{"compound": "clean anatase-TiO₂(101) slab", "system": "C atom (bonded to 2 H and 2 C) of intact adsorbed EtCOOH, coverage 0.86 per nm²", "method": "PBEsol ΔSCF on r²SCAN+rVV10 geometries", "E_B(C 1s) (adsorbate-free surface E_vac = 0, calibrated to one experimental line) [eV]": 291.07}
{"compound": "elementary step AlH₂(CH₂CHCH₂)* + * → AlH(CH₂CHCH₂)* + H* on NiAl(100) with Al termination", "method": "RPBE//rev-vdW-DF2", "remark": "this method puts whole depositions too far uphill", "energy of reaction with all species adsorbed separately [eV]": 0.01}
{"compound": "amorphous phase of In-Ga-Zn-O with 2:1:3 cation stoichiometry", "system": "Zn atom (bonded to 4 O; to 5 O without the defect; 2.04 Å from the defect) at an O vacancy (charge 0; the missing O was bonded to 1 In and 3 Zn; nearest metals In at 1.4 Å, Zn at 1.9 Å, Zn at 2.0 Å, Zn at 2.2 Å and Zn at 3.2 Å)", "method": "DFT-r2SCAN", "remark": "not checked against measurements; a learned potential made the glass; with the core hole its sign may differ", "initial-state ΔBE(Zn 1s) vs. the Zn mean in the defect-free film [eV]": 0.46, "initial-state Zn 1s core-level binding energy shift relative to the same atom in the defect-free structure [eV]": 0.68}
{"compound": "amorphous In-Ga-Zn oxide (In:Ga:Zn = 3:1:2)", "system": "O atom (neighbours Ga at 1.93 Å (which has 4 O), Zn at 1.98 Å (4 O), In at 2.27 Å (5 O), In at 2.31 Å (6 O); 2.77 Å from the defect) at an O vacancy (charge +2; the missing O was bonded to 2 In, 1 Ga and 1 Zn; nearest metals In at 1.9 Å, Ga at 2.0 Å, In at 2.6 Å, In at 2.9 Å and Zn at 3.2 Å)", "method": "LAK ΔSCF on r²SCAN geometries", "remark": "not checked against measurements; a learned potential made the glass; includes a lasting rearrangement of the glass; without the cell's charged background, about 0.2 eV higher per unit of positive charge", "O 1s XPS binding energy shift vs. the mean over O atoms in the defect-free film [eV]": 0.74}
{"compound": "tetragonal PbTiO3", "space_group": "P4mm", "system": "P on O's site, on the 2c site with 2 Ti neighbours at a mean 1.97 Å", "method": "DFT-HSE06", "remark": "a further charge may be stable; not checked against measurements", "maximum stable charge state [e]": 7, "q_min (lowest stable charge state) [e]": -1}
{"compound": "(0001) face of bare titanium", "system": "ordered monolayer of the amine C12H27N (R-NH2 → RNH2*, R = dodecyl), 4.49 molecules per nm², 1 per cell", "method": "rev-vdW-DF2", "remark": "this kind of calculation missed its lab check; r2SCAN+rVV10's magnetism here may be an artefact; such tilts were far too large; without spin, though the layer may be magnetic", "θ_tilt of the chains (vs surface normal) [deg]": 38}
{"compound": "Si–O bond scission in Si(CH₃)(OH)₂–OSi(OH)₃ (low-k SiCOH cluster model) by H₃PO₄ together with H₃O⁺ in water", "system": "3 further explicit waters, etchant at 1 mol/L, its parts already together, an alternative to the lowest path found, associative path", "method": "r²SCAN-D4/SMD//B3LYP-D4", "remark": "this method missed its lab check", "ΔG‡(25 °C, largest rise from reactants or any earlier minimum) [kJ mol⁻¹]": 79.1}
{"compound": "aqueous reaction of water with the SiO₂ model cluster Si(OSiH₃)F₂-OSiH₃ that breaks the Si–O bond", "system": "1 further explicit water, in pure water, an alternative to the lowest path found, associative path", "method": "r²SCAN-D4/SMD//B3LYP-D4", "remark": "this method missed its lab check", "ΔG‡(25 °C, largest rise from reactants or any earlier minimum) [kJ mol⁻¹]": 64.5}
{"compound": "non-crystalline Si₃N₄ with surface concentrations [NH₂] = 4.3 nm⁻² and [NH] = 4.3 nm⁻²", "system": "etch step (*N)3SiF + HF(g) + HF(g) → (*N)2SiF2 + *NH + HF(g) (HF breaking the Si-N back bond, with a second HF as the proton's relay), at the Si that starts bonded to F at 1.61, N at 1.74, N at 1.74 and N at 1.75 Å, whose 1.74 Å bond breaks, 1.16 nm² cell", "method": "transition-state theory on rev-vdW-DF2//r²SCAN+rVV10", "remark": "r2SCAN+rVV10 missed its lab check on barriers; a barrierless path may exist; a higher saddle may lie on the way; a lower path may exist; a proton is already shared or passed in the adsorbed state; its edge-sharing tetrahedra may be unusually reactive; one patch of a glass that a learned potential made; one site of one small amorphous model; the surface is metastable, as it has a lower form", "log10(k/s⁻¹) for barrier crossing from the adsorbed state at 25 °C": -24.9, "log10(k/s⁻¹) for barrier crossing from the adsorbed state at 250 °C": -8.5, "log10(k/s⁻¹) for barrier crossing from the adsorbed state at 600 °C": 0.2}
{"compound": "α-cristobalite SiO₂(101) surface with 4.9 single silanol groups per nm²", "system": "N atom (in a molecule with no bond to the surface; bonded to 3 C and Al) of intact adsorbed AlH3(NMe3), coverage 0.61 per nm²", "method": "r²SCAN on r²SCAN+rVV10 geometries", "ground-state Bader charge of N [e]": -1.30, "QTAIM charge of N in the presence of the core hole, including the hole's charge [e]": -1.23, "Bader electrons gained by the adsorbate upon core-hole creation (overestimates the charge transfer)": 0.07}
{"compound": "clean α-Al₂O₃(0001)", "system": "Si atom (bonded to 3 H, and to O of the surface) of intact adsorbed SiH3Cl, coverage 0.73 per nm²", "method": "r²SCAN+rVV10", "remark": "partly dissociated, with a bond stretched by over 18%; at best metastable, as a reacted form is lower; a bond of the surface opens", "shortest Si-H bond distance [Å]": 1.46, "maximum Si–H bond length [Å]": 1.68, "adsorbate–substrate bond distance d(Si–O) [Å]": 1.69, "height above the topmost non-hydrogen atom of the adsorbate-free surface [Å]": 1.9}
{"compound": "GaN, layered hexagonal, buckling suppressed by constraint, cation-site dopants Zn (16.7%) and Zr (16.7%)", "system": "clamped to the wurtzite phase's (0001) plane at -2% biaxial strain, one quasi-random Ga32Zn8Zr8N48 cell", "method": "r²SCAN+rVV10", "cell volume normalised by the number of cation sites [Å³]": 23.35, "c-to-a ratio": 1.643, "mean in-plane stress (tensile positive) [GPa]": -23.5}